Calculated properties

monoclinic zirconium(IV) oxide, nitrogen-lanthanum pair (NO–LaZr), charge 0, on the O site with 4 Zr at 2.15 to 2.27 Å / r2SCAN meta-GGA (remark: such values missed their lab check, which had only other elements) / initial-state ΔBE(Zr 3d) vs. defect-free crystal (single atom at r = 2.6 Å from defect center): -0.30 eV / initial-state ΔBE(Zr 3d) vs. defect-free crystal (single atom at r = 2.7 Å from defect center): -0.30 eV / initial-state ΔBE(Zr 3d) vs. defect-free crystal (single atom at r = 3.0 Å from defect center): 0.04 eV / initial-state ΔBE(Zr 3d) vs. defect-free crystal (single atom at r = 5.0 Å from defect center): 0.39 eV